Calculated properties

When an unsupported (100) nanosheet comprising 6 cationic layers of orthorhombic Pca21-ZrO2 (polar axis c, with 2 × (O replaced by NH) on each face per 26 Å² cell) is calculated with r2SCAN+rVV10 (remark: not checked against measurements; the bare film is only metastable), the substitution energy relative to the clean slab, per O replaced by NH, with NH3 as reactant and H2O as by-product (negative if exothermic) is 1.107 eV.